Relaxed structures from a DFT study of Ba on Al's site in Al7BN8 (Cm)

They can include metastable forms and reference structures, such as a clean host or a free molecule. Learned potentials proposed many of the starting structures, and made any amorphous part.

A periodic cell (Al41B6BaN48, charge +1), relaxed in HSE06 with forces of up to 0.14 eV/Å left:
96
Lattice="9.7657 0 0.0055 4.8829 -9.1373 0.0027 -0.0177 0 -10.5579" pbc="T T T"
N 8.035 -2.995 -10.551
Al 9.91 -3.03 -10.545
Al 12.41 -7.598 -9.654
N 5.494 -4.591 -9.651
Al 2.517 -1.544 -9.691
N 10.392 -1.471 -9.651
N 4.888 -7.65 -9.628
N 10.357 -7.595 -9.624
Al 2.46 -4.585 -9.634
N 10.361 -4.568 -9.62
Al 7.357 -4.419 -9.648
N 5.505 -1.599 -9.61
Al 7.357 -1.553 -9.636
Ba 7.351 -7.527 -9.516
Al 4.952 -4.6 -7.864
Al 9.831 -4.555 -7.851
Al 4.949 -1.535 -7.852
Al 9.864 -1.526 -7.87
Al 4.787 -7.613 -7.797
Al 10.062 -7.638 -7.788
N 3.039 -4.714 -7.8
N 7.919 -4.492 -7.821
N 7.936 -1.668 -7.799
N 3.03 -1.385 -7.793
N 12.668 -7.488 -7.712
N 8.096 -7.817 -7.279
N 5.721 -9.117 -7.017
N 5.546 -6.127 -7.007
B 12.199 -6.082 -6.95
N 10.592 -6.049 -6.975
Al 2.5 -3.058 -6.997
N 5.718 -3.069 -7.02
B 7.327 -3.014 -6.983
N 10.428 -3.04 -7.007
N 5.568 -0.069 -6.955
Al 7.372 -6.029 -6.858
B 2.475 -0.063 -6.878
Al 7.386 -0.054 -6.942
N 12.746 -6.094 -5.392
N 7.859 -3.04 -5.436
Al 4.874 -6.1 -5.27
N 3.142 -3.062 -5.284
Al 5.011 -3.053 -5.265
Al 9.762 -3.045 -5.296
Al 0.141 -0.006 -5.25
N 2.976 -0.048 -5.329
Al 4.885 -0.029 -5.252
N 8.024 -6.07 -5.178
Al 9.9 -6.085 -5.229
N 8.037 -0.011 -5.24
N 10.379 -7.651 -4.369
Al 12.265 -7.657 -4.364
N 5.507 -7.591 -4.358
N 5.495 -4.6 -4.366
Al 7.364 -4.559 -4.376
Al 2.501 -4.539 -4.383
N 10.387 -4.528 -4.368
Al 2.483 -1.616 -4.358
N 10.377 -1.56 -4.365
N 5.507 -1.524 -4.352
Al 7.383 -1.496 -4.362
Al 7.379 -7.589 -4.337
Al 4.967 -7.634 -2.58
Al 9.835 -7.617 -2.593
Al 4.958 -4.553 -2.586
N 7.921 -4.646 -2.568
Al 9.848 -4.56 -2.602
N 3.03 -1.716 -2.561
Al 4.944 -1.551 -2.581
Al 9.849 -1.516 -2.587
N 12.82 -7.751 -2.528
N 7.913 -7.477 -2.51
N 3.048 -4.439 -2.549
N 7.934 -1.396 -2.537
N 10.44 -6.09 -1.79
Al 12.262 -6.09 -1.774
B 7.351 -6.029 -1.826
N 5.722 -0.008 -1.791
B 7.321 -0.025 -1.757
N 5.715 -6.092 -1.724
B 2.466 -3.067 -1.747
N 5.552 -3.051 -1.71
N 10.601 -3.05 -1.743
Al 7.388 -3.013 -1.71
Al 2.523 -0.064 -1.742
N 0.675 -0.004 -1.71
N 8.024 -5.729 -0.427
N 7.772 -0.056 -0.185
N 2.986 -3.101 -0.136
N 3.296 -0.235 -0.13
Al 4.849 -6.065 -0.017
Al 9.95 -6.064 -0.04
N 12.765 -6.037 -0.031
Al 4.875 -3.059 -0.004
Al 5.114 -0.05 -0.011
Al 9.653 -0.049 -0.041

A periodic cell (Al41B6BaN48, charge +3), relaxed in HSE06 with forces of up to 0.20 eV/Å left:
96
Lattice="9.7657 0 0.0055 4.8829 -9.1373 0.0027 -0.0177 0 -10.5579" pbc="T T T"
Al 12.347 -7.639 -9.899
N 10.395 -7.534 -9.714
Al 2.466 -4.617 -9.688
Al 7.355 -4.415 -9.694
Al 2.514 -1.539 -9.73
N 5.528 -1.537 -9.655
Al 7.376 -1.509 -9.709
N 5.258 -7.606 -9.627
N 10.371 -4.575 -9.642
N 5.476 -4.508 -9.636
N 10.403 -1.475 -9.613
Ba 7.715 -7.567 -8.948
N 12.608 -7.793 -8.024
Al 4.61 -7.434 -7.961
Al 10.769 -7.514 -7.908
Al 4.912 -4.517 -7.897
Al 9.827 -4.514 -7.895
Al 9.714 -1.652 -7.931
Al 5.07 -1.522 -7.892
N 3.014 -4.692 -7.761
N 7.928 -4.382 -7.846
N 7.86 -1.731 -7.811
N 3.147 -1.507 -7.784
N 5.309 -9.059 -7.107
N 10.401 -9.095 -7.024
N 6.536 -8.775 -6.995
N 5.459 -6.073 -7.031
N 10.652 -5.929 -6.95
N 5.722 -3.059 -7.005
B 7.332 -3.01 -7.011
N 10.432 -3.014 -6.993
Al 7.386 -0.149 -6.98
Al 2.49 -3.08 -6.949
B 12.13 -5.657 -6.76
Al 7.166 -5.59 -6.755
B 2.745 -0.575 -6.756
N 12.742 -6.015 -5.418
N 7.863 -3.065 -5.427
N 3.087 -0.184 -5.404
Al 9.869 -9.132 -5.262
Al 4.86 -6.073 -5.261
N 8.001 -6.112 -5.279
Al 5.008 -3.045 -5.252
Al 9.76 -3.034 -5.272
N 7.965 -0.008 -5.263
Al 9.874 -6.077 -5.234
N 3.129 -3.072 -5.249
Al 14.636 -9.135 -5.032
Al 7.405 -7.675 -4.424
N 5.515 -7.578 -4.394
N 10.436 -7.609 -4.426
Al 12.269 -7.611 -4.366
N 5.519 -4.594 -4.379
N 10.352 -4.524 -4.355
N 5.503 -1.511 -4.362
Al 7.361 -1.523 -4.351
N 10.414 -1.538 -4.367
Al 7.387 -4.588 -4.299
Al 2.466 -4.504 -4.305
Al 2.529 -1.63 -4.262
N 8.079 -7.911 -2.791
Al 9.865 -7.669 -2.644
N 12.894 -7.705 -2.573
Al 5.069 -7.577 -2.554
Al 9.848 -4.569 -2.569
Al 4.946 -4.501 -2.594
Al 4.949 -1.508 -2.574
Al 9.884 -1.507 -2.553
N 7.978 -1.374 -2.578
N 7.919 -4.606 -2.519
N 3.049 -4.442 -2.528
N 3.043 -1.774 -2.482
N 10.44 -6.115 -1.804
Al 12.281 -6.092 -1.76
N 5.806 -0.006 -1.791
B 7.397 -0.033 -1.779
N 5.596 -9.125 -1.725
N 5.771 -5.981 -1.738
B 2.484 -3.071 -1.732
N 10.614 -3.053 -1.738
N 5.571 -3.014 -1.726
Al 7.403 -2.938 -1.709
Al 2.558 -0.066 -1.721
B 7.26 -5.63 -1.559
N 7.902 -5.821 -0.26
N 7.907 -0.049 -0.258
Al 9.788 -6.024 -0.107
N 2.993 -3.093 -0.117
Al 5.079 -0.005 -0.051
Al 4.924 -9.114 -0.025
Al 5.022 -6.062 0.003
N 12.907 -6.048 -0.038
Al 4.884 -3.019 -0.026
N 8.063 -2.964 0
Al 9.926 -3.025 0.001
N 3.245 -0.128 -0.039

A periodic cell (Al41B6BaN48, charge +3, net moment 2 μB), relaxed in DD-RSH-CAM with forces of up to 0.11 eV/Å left:
96
Lattice="9.7657 0 0.0055 4.8829 -9.1373 0.0027 -0.0177 0 -10.5579" pbc="T T T"
N 8.045 -2.96 -10.552
Al 5.008 -6.068 -10.544
Al 9.912 -3.012 -10.547
Al 12.378 -7.628 -9.885
N 10.414 -7.531 -9.723
Al 2.468 -4.608 -9.685
Al 7.351 -4.407 -9.685
Al 2.517 -1.526 -9.687
N 5.531 -1.539 -9.652
Al 7.379 -1.508 -9.694
N 5.259 -7.608 -9.631
N 10.374 -4.568 -9.644
N 5.476 -4.509 -9.636
N 10.407 -1.476 -9.61
Ba 7.744 -7.52 -8.935
N 12.619 -7.766 -8.016
Al 4.663 -7.528 -7.935
Al 10.79 -7.514 -7.913
Al 4.903 -4.539 -7.897
Al 9.837 -4.5 -7.892
N 7.937 -4.386 -7.851
Al 9.721 -1.604 -7.911
Al 5.075 -1.52 -7.883
N 3.009 -4.683 -7.76
N 7.858 -1.732 -7.811
N 3.165 -1.496 -7.755
N 6.511 -8.801 -7.127
N 5.19 -9.102 -7.009
N 10.427 -9.094 -7.03
N 5.463 -6.085 -7.033
N 10.648 -5.929 -6.951
Al 2.491 -3.066 -6.953
N 5.722 -3.072 -7.006
B 7.33 -2.999 -7.021
N 10.432 -3.004 -6.998
Al 7.415 -0.138 -6.977
B 12.132 -5.662 -6.77
Al 7.15 -5.552 -6.742
B 2.703 -0.533 -6.739
N 12.734 -6.018 -5.415
N 7.864 -3.071 -5.424
N 3.124 -0.175 -5.382
Al 4.852 -6.089 -5.272
N 7.991 -6.106 -5.269
Al 5.004 -3.056 -5.257
Al 9.761 -3.027 -5.279
Al 5.006 -0.021 -5.281
Al 9.871 -6.075 -5.24
N 3.125 -3.077 -5.249
N 7.929 -0.012 -5.235
Al 9.748 -0.019 -5.143
Al 7.365 -7.698 -4.534
N 5.504 -7.6 -4.397
N 10.419 -7.616 -4.423
Al 12.265 -7.619 -4.377
N 5.513 -4.607 -4.382
N 10.347 -4.525 -4.357
N 5.511 -1.534 -4.357
N 10.404 -1.536 -4.362
Al 7.379 -4.574 -4.297
Al 2.462 -4.506 -4.311
Al 2.514 -1.636 -4.287
Al 7.363 -1.522 -4.35
N 8.124 -8.003 -2.847
Al 9.97 -7.663 -2.635
N 12.87 -7.69 -2.57
Al 5.03 -7.586 -2.575
Al 4.942 -4.506 -2.6
Al 9.848 -4.549 -2.574
Al 4.965 -1.537 -2.58
Al 9.877 -1.494 -2.569
N 7.973 -1.372 -2.565
N 7.914 -4.596 -2.519
N 3.046 -4.433 -2.527
N 3.053 -1.758 -2.503
N 10.428 -6.1 -1.801
Al 12.278 -6.074 -1.752
N 5.795 -0.024 -1.784
B 7.396 -0.048 -1.765
N 5.598 -9.112 -1.728
N 5.782 -5.989 -1.745
B 2.477 -3.064 -1.727
N 5.572 -3.029 -1.719
N 10.612 -3.039 -1.735
Al 7.403 -2.927 -1.696
Al 2.536 -0.139 -1.673
B 7.24 -5.562 -1.534
N 7.904 -5.8 -0.276
N 7.91 -0.047 -0.255
Al 9.793 -6.014 -0.095
N 2.993 -3.077 -0.114
Al 4.931 -9.116 -0.013
N 12.912 -6.035 -0.044
Al 4.881 -3.019 -0.017
N 3.252 -0.125 -0.03
Al 5.084 -0.007 -0.033

A periodic cell (Al41B6BaN48, charge +2, net moment 1 μB), relaxed in DD-RSH-CAM with forces of up to 0.12 eV/Å left:
96
Lattice="9.7657 0 0.0055 4.8829 -9.1373 0.0027 -0.0177 0 -10.5579" pbc="T T T"
N 8.04 -2.96 -10.551
Al 5.002 -6.065 -10.548
Al 12.378 -7.633 -9.882
N 10.415 -7.531 -9.717
Al 2.464 -4.609 -9.684
Al 7.351 -4.417 -9.694
Al 2.511 -1.526 -9.713
N 5.531 -1.537 -9.651
Al 7.378 -1.507 -9.694
N 5.254 -7.608 -9.633
N 10.371 -4.572 -9.643
N 5.472 -4.507 -9.635
N 10.402 -1.48 -9.613
Ba 7.753 -7.536 -8.958
N 12.623 -7.778 -8.015
Al 4.666 -7.53 -7.934
Al 10.795 -7.518 -7.907
Al 4.907 -4.534 -7.894
Al 9.834 -4.506 -7.892
N 7.932 -4.393 -7.851
Al 9.724 -1.608 -7.912
Al 5.067 -1.515 -7.883
N 3.011 -4.678 -7.756
N 7.86 -1.737 -7.807
N 3.156 -1.494 -7.767
N 6.511 -8.782 -7.14
N 5.194 -9.107 -7.016
N 10.423 -9.096 -7.022
N 5.46 -6.081 -7.035
N 10.656 -5.928 -6.95
N 5.72 -3.065 -7.003
B 7.33 -3.005 -7.013
N 10.431 -3.009 -7
Al 7.41 -0.143 -6.969
Al 2.492 -3.058 -6.95
B 12.135 -5.653 -6.76
Al 7.162 -5.592 -6.755
B 2.7 -0.523 -6.753
N 12.741 -6.012 -5.414
N 7.865 -3.069 -5.423
N 3.116 -0.178 -5.406
Al 4.861 -6.093 -5.267
N 7.999 -6.114 -5.278
Al 5.004 -3.051 -5.251
Al 9.764 -3.026 -5.277
Al 4.988 -0.008 -5.265
Al 9.874 -6.08 -5.236
N 3.126 -3.068 -5.246
N 7.936 -0.013 -5.233
Al 9.76 -0.012 -5.143
Al 7.402 -7.701 -4.443
N 5.51 -7.598 -4.403
N 10.433 -7.61 -4.422
Al 12.267 -7.622 -4.36
N 5.515 -4.604 -4.38
N 10.351 -4.524 -4.358
N 5.509 -1.527 -4.355
N 10.407 -1.536 -4.364
Al 7.384 -4.59 -4.303
Al 2.466 -4.5 -4.309
Al 2.524 -1.614 -4.279
Al 7.363 -1.521 -4.344
N 8.077 -7.915 -2.798
Al 9.861 -7.669 -2.647
N 12.894 -7.699 -2.563
Al 5.072 -7.589 -2.575
Al 9.846 -4.566 -2.574
Al 4.945 -4.504 -2.594
Al 4.947 -1.513 -2.576
Al 9.885 -1.497 -2.567
N 7.977 -1.378 -2.565
N 7.914 -4.597 -2.524
N 3.048 -4.444 -2.529
N 3.038 -1.771 -2.49
N 10.437 -6.112 -1.806
Al 12.277 -6.091 -1.756
N 5.802 -0.008 -1.788
B 7.394 -0.038 -1.77
N 5.598 -9.126 -1.722
N 5.767 -5.981 -1.735
B 2.477 -3.063 -1.736
N 10.607 -3.05 -1.736
N 5.566 -3.015 -1.721
Al 7.4 -2.936 -1.701
Al 2.561 -0.065 -1.719
B 7.256 -5.619 -1.557
N 7.906 -5.803 -0.27
N 7.91 -0.049 -0.251
Al 9.792 -6.02 -0.107
N 2.993 -3.085 -0.11
Al 4.93 -9.117 -0.022
N 12.906 -6.038 -0.039
Al 4.88 -3.015 -0.019
Al 9.924 -3.018 0.007
N 3.257 -0.132 -0.043
Al 5.087 -0.004 -0.045

A periodic cell (Al41B6BaN48, charge -1), relaxed in DD-RSH-CAM:
96
Lattice="9.7657 0 0.0055 4.8829 -9.1373 0.0027 -0.0177 0 -10.5579" pbc="T T T"
Al 4.833 -6.009 -10.508
Al 4.86 -2.994 -10.541
Al 9.916 -3.012 -10.528
N 8.059 -2.939 -10.511
Al 2.58 -1.673 -9.778
Ba 7.312 -7.748 -9.66
N 10.448 -1.435 -9.651
N 4.836 -7.614 -9.597
N 10.324 -7.571 -9.619
Al 12.412 -7.569 -9.627
Al 2.46 -4.592 -9.634
N 5.485 -4.521 -9.611
N 10.371 -4.542 -9.6
Al 7.379 -4.395 -9.607
N 5.635 -1.574 -9.623
Al 7.44 -1.507 -9.595
N 3.211 -1.863 -8.097
Al 4.991 -1.585 -7.906
Al 9.917 -7.625 -7.772
Al 4.793 -7.531 -7.778
N 3.029 -4.809 -7.786
Al 4.943 -4.553 -7.838
Al 9.854 -4.524 -7.831
N 7.942 -4.404 -7.755
N 8.025 -1.587 -7.772
Al 9.967 -1.466 -7.844
N 12.68 -7.482 -7.68
N 8.061 -7.669 -7.322
N 5.77 -8.994 -6.956
N 5.554 -6.062 -6.97
B 12.2 -6.102 -6.969
N 10.582 -6.046 -6.969
Al 2.533 -3.137 -7.04
N 5.779 -3.055 -6.985
N 10.457 -3.011 -6.979
N 5.538 -0.073 -6.984
Al 7.399 -5.997 -6.85
B 7.367 -3.044 -6.947
Al 7.364 -0.025 -6.935
B 7.283 -8.699 -6.647
N 12.769 -6.079 -5.374
N 7.878 -3.012 -5.383
Al 9.757 -9.12 -5.271
N 3.147 -3.064 -5.31
Al 5.014 -3.014 -5.262
Al 9.772 -3.021 -5.277
N 2.956 -0.016 -5.345
Al 5.013 -9.098 -5.2
N 12.92 -9.121 -5.225
Al 4.891 -6.057 -5.242
Al 9.888 -6.072 -5.223
N 8.01 -6.021 -5.119
N 10.436 -7.623 -4.395
Al 12.299 -7.621 -4.352
Al 2.496 -4.533 -4.392
Al 2.484 -1.604 -4.404
N 10.38 -1.526 -4.357
Al 7.419 -7.579 -4.286
N 5.53 -7.547 -4.316
N 5.489 -4.549 -4.335
Al 7.351 -4.525 -4.327
N 10.378 -4.511 -4.348
N 5.492 -1.479 -4.345
Al 7.378 -1.459 -4.348
N 8.078 -7.893 -2.66
Al 9.869 -7.67 -2.614
Al 9.824 -4.565 -2.574
N 3.032 -4.489 -2.573
Al 4.925 -4.486 -2.572
N 3.014 -1.832 -2.618
Al 4.924 -1.506 -2.562
Al 9.882 -1.498 -2.57
N 12.885 -7.712 -2.514
Al 5.056 -7.578 -2.525
N 7.881 -4.54 -2.517
N 7.976 -1.352 -2.534
N 10.405 -6.107 -1.777
B 2.482 -3.131 -1.782
Al 2.58 -0.198 -1.794
N 5.821 0 -1.795
N 5.603 -9.125 -1.67
B 12.254 -9.136 -1.743
Al 12.235 -6.1 -1.748
N 5.751 -5.961 -1.65
N 10.586 -3.057 -1.738
N 5.557 -2.998 -1.697
Al 7.392 -2.898 -1.656
B 7.261 -5.533 -1.52
N 7.976 -5.674 -0.276
N 2.988 -3.19 -0.24
N 3.438 -0.441 -0.239
N 7.809 -0.017 -0.171
Al 9.824 -6.023 -0.031
N 12.773 -6.032 -0.025
Al 5.194 -0.052 -0.018
Al 9.66 -0.02 -0.021

A periodic cell (Al41B6BaN48, net moment 1 μB), relaxed in DD-RSH-CAM with forces of up to 0.19 eV/Å left:
96
Lattice="9.7657 0 0.0055 4.8829 -9.1373 0.0027 -0.0177 0 -10.5579" pbc="T T T"
Al 4.856 -6.009 -10.504
Al 4.89 -3.017 -10.541
Al 9.908 -3.011 -10.527
N 8.056 -2.948 -10.509
Ba 7.356 -7.852 -9.701
Al 2.534 -1.716 -9.724
N 4.898 -7.606 -9.595
N 10.306 -7.574 -9.626
Al 12.396 -7.545 -9.612
Al 2.467 -4.59 -9.621
N 5.487 -4.52 -9.602
N 10.377 -4.538 -9.604
Al 7.38 -4.409 -9.597
N 5.627 -1.577 -9.629
Al 7.444 -1.523 -9.579
N 10.439 -1.426 -9.646
N 3.203 -1.818 -8.071
Al 4.995 -1.573 -7.899
Al 9.906 -7.611 -7.77
Al 4.808 -7.52 -7.773
N 3.034 -4.789 -7.781
Al 4.948 -4.547 -7.829
Al 9.857 -4.516 -7.829
N 7.945 -4.391 -7.753
N 8.021 -1.581 -7.768
Al 9.956 -1.46 -7.829
N 12.691 -7.47 -7.689
N 8.036 -7.657 -7.366
N 5.768 -8.992 -6.956
N 5.555 -6.052 -6.965
B 12.203 -6.09 -6.966
N 10.584 -6.041 -6.971
Al 2.533 -3.122 -7.027
N 5.779 -3.044 -6.989
N 10.458 -3.003 -6.977
N 5.538 -0.054 -6.993
Al 7.397 -5.986 -6.856
B 7.37 -3.04 -6.945
Al 7.365 -0.012 -6.934
B 7.275 -8.692 -6.659
N 12.768 -6.071 -5.372
N 7.882 -3.007 -5.379
N 7.842 -9.132 -5.346
Al 9.762 -9.111 -5.279
N 3.153 -3.054 -5.3
Al 5.022 -3.014 -5.266
Al 9.775 -3.015 -5.274
Al 5.016 -9.09 -5.198
N 12.925 -9.111 -5.226
Al 4.893 -6.052 -5.24
Al 9.891 -6.06 -5.223
N 8.014 -6.015 -5.128
N 10.43 -7.616 -4.395
Al 12.294 -7.615 -4.355
Al 2.495 -4.525 -4.389
Al 2.489 -1.591 -4.416
N 5.499 -1.473 -4.361
Al 7.382 -1.454 -4.359
Al 7.418 -7.56 -4.288
N 5.529 -7.542 -4.31
N 5.491 -4.545 -4.334
Al 7.355 -4.524 -4.324
N 10.379 -4.503 -4.343
N 10.387 -1.518 -4.349
N 8.068 -7.857 -2.64
Al 9.869 -7.653 -2.62
Al 9.829 -4.562 -2.573
N 3.033 -4.476 -2.562
Al 4.931 -4.486 -2.574
N 3.038 -1.813 -2.604
Al 4.954 -1.514 -2.593
Al 9.875 -1.497 -2.569
N 12.878 -7.714 -2.507
Al 5.047 -7.569 -2.527
N 7.886 -4.553 -2.503
N 7.974 -1.347 -2.53
Al 2.54 -0.183 -1.861
N 10.698 -9.136 -1.812
B 12.259 -9.124 -1.769
N 10.404 -6.101 -1.765
B 2.484 -3.127 -1.783
N 5.593 -9.118 -1.661
Al 12.234 -6.094 -1.74
N 5.747 -5.963 -1.653
N 5.562 -2.996 -1.702
N 10.593 -3.049 -1.732
Al 7.395 -2.907 -1.657
B 7.256 -5.552 -1.513
N 3.458 -0.505 -0.28
N 7.95 -5.718 -0.246
N 3.013 -3.158 -0.238
N 7.779 -0.001 -0.148
Al 9.81 -6.015 -0.028
N 12.791 -6.022 -0.017
Al 5.322 -0.044 -0.027
Al 9.64 -0.01 -0.014

A periodic cell (Al41B6BaN48, charge +1), relaxed in DD-RSH-CAM with forces of up to 0.26 eV/Å left:
96
Lattice="9.7657 0 0.0055 4.8829 -9.1373 0.0027 -0.0177 0 -10.5579" pbc="T T T"
Al 9.904 -3.028 -10.548
Al 12.383 -7.594 -9.67
N 5.49 -4.577 -9.654
Al 7.347 -4.418 -9.665
Al 7.364 -1.55 -9.651
Al 2.499 -1.504 -9.68
N 5.049 -7.639 -9.628
N 10.368 -7.587 -9.632
Al 2.469 -4.584 -9.646
N 10.361 -4.575 -9.634
N 5.505 -1.583 -9.621
N 10.38 -1.485 -9.646
Ba 7.539 -7.362 -9.386
Al 4.952 -4.602 -7.869
Al 9.832 -4.56 -7.862
Al 4.947 -1.536 -7.86
Al 9.855 -1.543 -7.87
Al 4.824 -7.626 -7.819
Al 10.127 -7.644 -7.789
N 3.039 -4.717 -7.805
N 7.919 -4.509 -7.83
N 7.929 -1.677 -7.804
N 3.028 -1.405 -7.784
N 12.687 -7.502 -7.737
N 8.021 -7.856 -7.356
N 5.538 -6.128 -7.007
N 10.592 -6.054 -6.977
B 12.206 -6.081 -6.957
Al 2.492 -3.068 -6.991
N 5.711 -3.069 -7.021
N 10.422 -3.055 -7.008
B 7.319 -3.016 -6.979
N 5.569 -0.072 -6.957
N 0.817 -0.009 -7.004
B 2.447 -0.094 -6.881
Al 7.393 -0.066 -6.944
Al 7.352 -6.021 -6.838
N 12.744 -6.098 -5.398
N 7.855 -3.047 -5.434
Al 4.869 -6.105 -5.271
N 3.133 -3.061 -5.278
Al 5.003 -3.056 -5.265
Al 9.759 -3.049 -5.296
N 2.973 -0.049 -5.344
Al 4.881 -0.033 -5.257
N 8.022 -6.079 -5.181
Al 9.896 -6.089 -5.228
Al 0.129 -0.015 -5.243
N 8.026 -0.016 -5.239
N 10.376 -7.655 -4.374
Al 12.26 -7.661 -4.366
N 5.497 -7.598 -4.363
N 5.49 -4.601 -4.372
Al 7.36 -4.569 -4.368
Al 2.495 -4.538 -4.382
N 10.384 -4.533 -4.373
N 10.371 -1.567 -4.36
N 5.498 -1.526 -4.353
Al 7.374 -1.5 -4.361
Al 7.367 -7.596 -4.343
Al 2.478 -1.612 -4.347
Al 4.964 -7.634 -2.583
Al 9.836 -7.618 -2.597
N 7.919 -4.649 -2.567
Al 9.843 -4.561 -2.608
Al 4.953 -4.548 -2.592
Al 4.943 -1.548 -2.58
Al 9.844 -1.514 -2.582
N 12.815 -7.745 -2.531
N 7.917 -7.484 -2.53
N 3.044 -4.435 -2.548
N 3.028 -1.693 -2.543
N 7.928 -1.397 -2.537
N 10.442 -6.089 -1.794
Al 12.269 -6.086 -1.763
B 7.338 -6.04 -1.822
N 5.721 -0.006 -1.776
N 5.702 -6.084 -1.747
B 2.46 -3.056 -1.745
N 10.595 -3.051 -1.743
N 5.545 -3.049 -1.712
Al 7.38 -3.018 -1.718
N 0.666 -0.005 -1.72
Al 2.509 -0.032 -1.716
B 7.325 -0.021 -1.745
N 7.954 -5.857 -0.386
N 7.81 -0.04 -0.172
Al 9.938 -6.055 -0.063
N 2.98 -3.074 -0.127
N 3.251 -0.148 -0.083
Al 4.896 -6.079 -0.017
N 12.804 -6.044 -0.024
Al 4.869 -3.05 -0.007
N 8.045 -3.003 -0.002
Al 5.082 -0.043 -0.01
Al 9.707 -0.025 -0.025

A periodic cell (Al41B6BaN48, charge +1), relaxed in DD-RSH-CAM with forces of up to 0.15 eV/Å left:
96
Lattice="9.7657 0 0.0055 4.8829 -9.1373 0.0027 -0.0177 0 -10.5579" pbc="T T T"
N 8.031 -2.998 -10.549
Al 9.907 -3.031 -10.545
Al 12.419 -7.597 -9.656
N 5.495 -4.59 -9.651
Al 2.518 -1.549 -9.694
N 10.392 -1.474 -9.652
N 4.882 -7.651 -9.628
N 10.359 -7.596 -9.627
Al 2.462 -4.586 -9.636
N 10.365 -4.568 -9.622
Al 7.355 -4.419 -9.644
N 5.508 -1.598 -9.61
Al 7.357 -1.555 -9.637
Ba 7.343 -7.531 -9.52
Al 4.954 -4.6 -7.865
Al 9.833 -4.556 -7.853
Al 4.95 -1.531 -7.853
Al 9.865 -1.528 -7.87
Al 4.787 -7.611 -7.798
Al 10.07 -7.637 -7.793
N 3.041 -4.709 -7.802
N 7.924 -4.504 -7.827
N 7.935 -1.664 -7.798
N 3.032 -1.388 -7.793
N 12.671 -7.49 -7.711
N 8.095 -7.815 -7.281
N 5.717 -9.119 -7.014
N 5.544 -6.125 -7.006
N 10.593 -6.051 -6.974
Al 2.498 -3.058 -6.995
N 5.716 -3.066 -7.017
B 7.321 -3.001 -6.973
N 10.427 -3.042 -7.007
N 5.568 -0.064 -6.955
B 12.198 -6.083 -6.947
Al 7.368 -6.027 -6.859
B 2.475 -0.062 -6.871
Al 7.385 -0.052 -6.939
N 12.748 -6.094 -5.39
N 7.86 -3.038 -5.434
Al 4.874 -6.1 -5.269
N 3.139 -3.063 -5.283
Al 5.008 -3.052 -5.263
Al 9.763 -3.046 -5.296
N 2.979 -0.049 -5.326
Al 4.886 -0.028 -5.252
N 8.021 -6.07 -5.181
Al 9.897 -6.085 -5.228
Al 0.138 -0.006 -5.248
N 8.034 -0.011 -5.238
Al 12.264 -7.657 -4.364
N 5.507 -7.592 -4.357
N 10.38 -7.649 -4.37
N 5.495 -4.599 -4.367
Al 7.363 -4.56 -4.377
Al 2.498 -4.538 -4.384
N 10.386 -4.529 -4.368
Al 2.481 -1.616 -4.36
N 10.376 -1.56 -4.365
N 5.506 -1.523 -4.352
Al 7.381 -1.494 -4.361
Al 7.378 -7.588 -4.338
Al 4.968 -7.634 -2.579
Al 9.838 -7.615 -2.594
Al 4.958 -4.551 -2.588
N 7.921 -4.643 -2.572
Al 9.848 -4.561 -2.603
N 3.048 -4.442 -2.552
N 3.031 -1.715 -2.564
Al 4.946 -1.553 -2.582
Al 9.85 -1.515 -2.587
N 12.822 -7.746 -2.529
N 7.916 -7.48 -2.512
N 7.935 -1.399 -2.537
N 10.44 -6.089 -1.788
Al 12.261 -6.089 -1.772
B 7.351 -6.023 -1.829
N 5.722 -0.009 -1.789
B 7.318 -0.027 -1.752
N 5.713 -6.091 -1.723
B 2.465 -3.068 -1.749
N 5.552 -3.051 -1.71
N 10.599 -3.05 -1.742
Al 7.387 -3.013 -1.709
Al 2.522 -0.068 -1.745
N 0.676 -0.004 -1.709
N 8.025 -5.728 -0.426
N 7.776 -0.058 -0.183
N 2.988 -3.102 -0.134
N 3.296 -0.244 -0.136
Al 4.848 -6.064 -0.015
Al 9.955 -6.064 -0.039
N 12.766 -6.037 -0.031
Al 4.876 -3.058 -0.005
Al 5.112 -0.052 -0.01
Al 9.652 -0.051 -0.041
